Formula	Case	Theory	Remark	out-of-plane polar displacement of cations relative to anions in cation layer 2 [angstrom]	out-of-plane polar displacement of cations relative to anions in cation layer 3 [angstrom]	out-of-plane polar displacement of cations relative to anions in cation layer 4 [angstrom]	out-of-plane polar displacement of cations relative to anions in cation layer 5 [angstrom]	out-of-plane polar displacement of cations relative to anions in cation layer 6 [angstrom]	out-of-plane polar displacement of cations relative to anions in cation layer 7 [angstrom]
ferroelectric o-phase (Pca21) Hf0.5Zr0.5O2 (001) layer between two grounded O-terminated RuO2 (100) contacts	8 cation planes thick, ordered alloy, rutile RuO2 strained to fit the film, abrupt single-domain model, polarization counted from cubic fluorite, with 1/2 N added for each outermost cation at its top interface, polarized toward the top interface, planes counted from the interface that the polarization points away from	r2SCAN+rVV10	not checked against measurements	0.26	0.28	0.28	0.29	0.29	0.26